Calculated properties

| formula | space group | method | Weiss temperature θW [K] |
|---|---|---|---|
| KAgFe2Br8 | P-3 | r2SCAN+U+rVV10 | -75 |